Calculated properties

Crystal	Space group	System	Theory	Remark	Result
the gas-phase protolysis HfF4 + HN(CH3)2 → Hf(N(CH3)2)F3 + HF	-	-	PW6B95-D3(BJ)//ωB97X-D3(BJ)	the same calculation in ωB97M-V missed its lab check on transition metals' reaction enthalpies	reaction enthalpy at 298 K 100.7 kJ/mol
4H-carborundum	#186	nearest-neighbor B<sub>C</sub>–Mg<sub>Si</sub> pair, on the quasi-cubic site of C and the quasi-cubic site of Si, net spin 0 μB at charge -1 and 1 μB at charge -2, in a metastable form at charge -1	hybrid DFT (HSE06)	such barriers missed their lab check, and real ones can be far lower	classical capture barrier from the configuration-coordinate curves (electron capture at charge -1) 0.45 eV; Marcus capture barrier (electron capture at charge -1) 0.48 eV; classical capture barrier from the configuration-coordinate curves (hole capture at charge -2) 2.21 eV; Marcus capture barrier (hole capture at charge -2) 1.20 eV
Zn solute at the Σ5 (310)[001] STGB in bcc W	-	substituting for W, 6.3 solute atoms per nm²	PBEsol + SOC + Landauer transport	the same calculation in r2SCAN missed its lab check on pure metals' clean boundaries; the solute changed the boundary's structure; may not be converged	specific resistance added to the clean boundary's 0.72 fΩ m²; specific resistance 1.96 fΩ m²; mean electron reflection probability 61.3 %; Landauer conductance per area 0.3124 ×10¹⁵ S/m²
amorphous phase of GeSe	-	reaction Ge-Ge + HF → Ge-F + H-Ge of one molecule with one Ge-Ge bond, lowest found in a search over such bonds	rev-vdW-DF2 on r²SCAN+rVV10 geometries	the same calculation in r2SCAN+rVV10 missed its lab check on reaction energies; a learned potential made the glass	reaction energy (from the free gas and the empty glass, negative if favourable) -0.20 eV
a free-standing (011) film of 8 cation layers cut from polar orthorhombic (Pca21) Hf0.5Zr0.5O2	-	polar axis c, Hf and Zr in alternate planes, 1×2 cell, with 3 × (OH⁻ added on the positive face and H⁺ added on the negative face) per 75 Å² cell	r²SCAN+rVV10	not checked against measurements; it may have no barrier to the lower form; only metastable	spacing between cation layers 1 and 2 (counted from the polarization's positive face) 1.527 Å; spacing between cation layers 2 and 3 (counted from the polarization's positive face) 1.899 Å; spacing between cation layers 3 and 4 (counted from the polarization's positive face) 1.727 Å; spacing between cation layers 4 and 5 (counted from the polarization's positive face) 1.771 Å; spacing between cation layers 5 and 6 (counted from the polarization's positive face) 1.740 Å; spacing between cation layers 6 and 7 (counted from the polarization's positive face) 1.837 Å
amorphous Ga-Zn oxide (Ga:Zn = 2:1)	-	O atom (bonded to 1 Ga and 2 Zn at 1.85 to 1.99 Å), defect-free, quenched sample 8	r²SCAN with semicore states	such values missed their lab check; a learned potential made the glass	quadrupole coupling C_Q of ¹⁷O -3.35 MHz
free-standing (110) film of zinc blende GaN (F-43m) that is 10 cation layers thick	-	indexed on a 4.5 × 4.5 × 4.5 Å cell, 2×2 cell, with 3 H2O taken up on each face per 57 Å² cell	r²SCAN+rVV10	not checked against measurements; sensitive to the arrangement of H; the k-mesh can miss a band edge	ionisation energy (mean of both faces) 5.79 eV; electron affinity (mean of both faces) 3.66 eV; calculated band gap (counting any surface states) 2.1 eV
reaction AlH3(N(CH3)3)* → AlH2(N(CH3)3)* + H* on Al/Sc-terminated Al3Sc(111) precovered with 2.5 (MeCp) per nm²	-	2.03 nm² cell	harmonic transition-state theory on optB88-vdW//rev-vdW-DF2	the same calculation in rev-vdW-DF2 missed its lab check on clean surfaces' barriers; the surface itself rearranges; may include a further rebuilding of the surface; may be too fast, as any rise to the separated fragments isn't counted	log10 of the reaction probability per collision from the gas (300 °C, if the layer doesn't block it) -0.1
amorphous ternary oxide containing indium and gallium in a mole ratio of 1 to 2	-	In atom (bonded to 6 O at 2.12 to 2.39 Å), defect-free, quenched sample 3	r²SCAN with semicore states	such values missed their lab check, which had only other elements; a learned potential made the glass; the sign means little, as η is near 1	quadrupole coupling C_Q of ¹¹⁵In 160 MHz
Ir(111)/Pca2_1-Hf<sub>0.5</sub>Zr<sub>0.5</sub>O<sub>2</sub>(111)/Ir(111) junction in short circuit	-	6 cation planes thick, ordered alloy, fcc Ir strained to fit the film, abrupt single-domain model, polarization counted from cubic fluorite, with 1/2 O added for each outermost cation at its top interface, polarized toward the top interface	LDA on r²SCAN+rVV10 geometries	not checked against measurements; includes any change in the interface's reconstruction	energy change from the stoichiometric interface (relative to O2 at 0 K, uncorrected) -2.46 eV per O added
uncovered (111) face of aluminum	-	C atom (in C5H7CuO2; bonded to O and 2 C; one of 2 alike) of the adsorbed product of the step Cu(acac)2 → Cu(acac)* + acac*, coverage 0.91 per nm²	r²SCAN on r²SCAN+rVV10 geometries	the product may have lower forms; a charge-transfer final state, so the main line may lie higher	Bader charge of C (with the core hole, counting its charge) -0.38 e; adsorbate's gain of Bader electrons with the core hole (which overstates the charge transfer) 1.10
Ta5N6	P63/mcm	interstitial Nb	DFT (r2SCAN)	-	Bader charge of Nb 1.54 e; magnetic moment of Nb 0 μB; relaxation volume 8.6 Å³; shortest Nb-N distance 2.17 Å; shortest Nb-Ta distance 2.73 Å
amorphous Ga-Zn oxide (Ga:Zn = 1:5)	-	O atom (bonded to 1 Ga and 3 Zn; 3.64 Å from the defect) at interstitial H (charge +1; as a hydroxyl; nearest metals Zn at 2.4 Å, Ga at 2.5 Å, Zn at 2.6 Å, Ga at 2.6 Å and Zn at 2.8 Å)	DFT (r2SCAN)	not checked against measurements; a learned potential made the glass; without the cell's charged background, about 0.2 eV higher per unit of positive charge; with the core hole its sign may differ	initial-state O 1s binding-energy shift (relative to its element's mean in the defect-free film) 0.47 eV; initial-state O 1s binding-energy shift (relative to the same atom without the defect) 0.24 eV
the gas-phase ligand exchange WH3Br2 + SiH4 → WH4Br + SiH3Br	-	-	transition-state theory with Eckart tunneling on ωB97M-V//ωB97X-D3(BJ)	not checked against measurements; strong spin-orbit coupling is left out	log10 of the rate constant in cm³ molecule⁻¹ s⁻¹ (100 °C, high-pressure limit) -23.4; log10 of the rate constant in cm³ molecule⁻¹ s⁻¹ (200 °C, high-pressure limit) -21.3; log10 of the rate constant in cm³ molecule⁻¹ s⁻¹ (300 °C, high-pressure limit) -20.0; log10 of the rate constant in cm³ molecule⁻¹ s⁻¹ (400 °C, high-pressure limit) -19.0
hydroxylated rutile SnO2(110), with 4.7 terminal OH and 4.7 bridging OH per nm²	-	ordered monolayer of the silanetriol C8H20O3Si (O-H* + R-Si(OH)3 → O-Si(OH)2R* + H2O, R = octyl), 3.11 molecules per nm², 2 per cell	rev-vdW-DF2	this kind of calculation missed its lab check; sensitive to the slab's thickness; the silanes aren't cross-linked	monolayer thickness (from the uncoated surface's top atom to the molecules', not counting H) 7.3 Å
α-MoO3	Pnma	Au on Mo's site	r²SCAN+rVV10	-	Bader charge of the Au atom (defect charge +1) 1.51 e; Bader charge of the Au atom (defect charge 0) 1.35 e; Bader charge of the Au atom (defect charge -1) 1.38 e; Bader charge of the Au atom (defect charge -3) 1.41 e; Bader charge of the Au atom (defect charge -4) 1.15 e; Bader charge of the Au atom (defect charge -5) 0.78 e
O vacancy with added N near the interface of SiO<sub>2</sub> on the polar faces of 4H-SiC	-	0.9 Å into the amorphous SiO2 from interface 1, the Si face, (0001), of 4H-SiC against SiO2	DFT (r2SCAN)	one site in one model; shallow levels aren't counted	stable charge with the Fermi level at the VBM of 4H-SiC 0.00 e; stable charge with the Fermi level at the CBM of 4H-SiC -1 e
aqueous Si–H bond cleavage in SiF<sub>3</sub>-H by H2O with the assistance of H<sub>3</sub>PO<sub>4</sub>	-	3 further explicit waters, etchant at 1 mol/L, associative path	LC-ωPBE-D3(BJ)/SMD//B3LYP-D4	this method missed its lab check	Gibbs energy of the reactant complex relative to the separated reactants (25 °C) 32.3 kJ/mol; Gibbs energy of the first transition state relative to the separated reactants (Si-O forms and H transfer, 25 °C) 58.5 kJ/mol; Gibbs energy of the intermediate relative to the separated reactants (adduct, 25 °C) 6.9 kJ/mol; Gibbs energy of the second transition state relative to the separated reactants (Si-H breaks and H transfer, 25 °C) 68.5 kJ/mol; Gibbs energy of the product complex relative to the separated reactants (25 °C) -61.7 kJ/mol
uncovered (100) face of copper	-	surface Cu atom (bonded to 8 Cu, and to Cl of the adsorbate; 0.1 Å above the adsorbate-free surface's top heavy atom) beside intact adsorbed MoO2Cl2, coverage 0.99 per nm²	r²SCAN ΔSCF on r²SCAN+rVV10 geometries	its lab check passed, but had no case like this; at best metastable, as a reacted form is lower	core-level Cu 2p3/2 binding energy (from the Fermi level, calibrated to one measured line) 932.49 eV; core-level Cu 2p3/2 binding-energy shift (relative to the substrate's own line) -0.31 eV; initial-state part of the Cu 2p3/2 shift (relative to the substrate's own line) -0.50 eV; final-state (screening) part of the Cu 2p3/2 shift (relative to the substrate's own line) 0.19 eV
a-In–Ga–Zn–O with cation ratio In:Ga:Zn = 2:3:1	-	O atom (bonded to 2 In, 1 Ga and 1 Zn; to 1 In, 1 Ga and 1 Zn without the defect; 3.74 Å from the defect) at interstitial H (charge -1; as a hydroxyl; nearest metals Zn at 2.4 Å, In at 2.5 Å, In at 2.5 Å, Ga at 2.7 Å and Ga at 2.7 Å)	HSE06 on r²SCAN geometries	such values missed their lab check; a learned potential made the glass; metals trap two of the electrons, and in HSE06 such forms are almost never as stable as charge +1	quadrupole coupling C_Q of ¹⁷O -4.49 MHz
boron nitride(111) surface	#216	18.8 Å slab, with a stepped cut in a cell of 5.11 × 5.11 Å at 60°, on one of the slab's two faces, for the N atom 0.17 Å below the outermost atom	DFT (r2SCAN)	may depend on the slab's thickness; the slab has begun to turn into another phase	Bader charge -2.23 e; shortest N-B distance 1.426 Å
amorphous Ga-Zn oxide (Ga:Zn = 1:2)	-	O atom (bonded to 2 Ga and 1 Zn; 3.00 Å from the defect) at an O vacancy (charge +2; the missing O was bonded to 1 Ga and 2 Zn; nearest metals Zn at 2.1 Å, Zn at 2.1 Å, Ga at 2.5 Å, Zn at 2.9 Å and Zn at 3.3 Å)	DFT (r2SCAN)	such values missed their lab check; a learned potential made the glass; includes a lasting rearrangement of the glass	quadrupole coupling C_Q of ¹⁷O 5.62 MHz; field-gradient asymmetry η 0.08
fluorinated monoclinic HfO2(001), with 7.6 bridging F per nm²	-	F atom (in C4F5; bonded to C, and to Hf of the surface) of reacted hexafluorobutadiene (split into C4F5 (on Hf and O) and F (on Hf)), coverage 0.95 per nm²	r²SCAN ΔSCF on r²SCAN+rVV10 geometries	not checked against measurements; one of several forms of this termination; the surface is metastable, as it has a lower form; other products may be lower	core-level F 1s binding-energy shift (relative to F bonded to C in gaseous C4F6, F-C 1.35 Å) -0.24 eV; initial-state part of the F 1s shift (relative to F bonded to C in gaseous C4F6, F-C 1.35 Å) 1.38 eV; final-state (screening) part of the F 1s shift (relative to F bonded to C in gaseous C4F6, F-C 1.35 Å) -1.62 eV
amorphous ternary oxide containing gallium and zinc in a mole ratio of 5 to 1	-	Ga atom (bonded to 4 O; 3.53 Å from the defect) at interstitial H (charge -1; as H on metal; nearest metals Zn at 1.7 Å, Ga at 1.7 Å, Ga at 2.6 Å, Ga at 2.6 Å and Ga at 3.3 Å)	DFT (r2SCAN)	such values missed their lab check; a learned potential made the glass; usually not the lowest form at this charge	quadrupole coupling C_Q of ⁷¹Ga 15.5 MHz; field-gradient asymmetry η 0.67